Ag2ZnSnS4 (I-42m), +1.5% biaxial strain in the (001) plane / CAM-B3LYP / theoretical electronic band gap 4.02 eV
BaAu2O4 (#88) / PBEsol / theoretical electronic band gap 1.53 eV